Within HSE06, TlAlMo2O8 (P-3m1) is found to have a calculated Eg of 5.25 eV.
Within r2SCAN+rVV10, NaCuS (Cmcm) is found to have a calculated Eg of 1.79 eV.
Li3BN2 (I41/amd) was studied in r²SCAN, where its calculated Eg equals 3.85 eV.
Within HSE06, Sc2O2S (P63/mmc) is found to have a calculated Eg of 3.20 eV.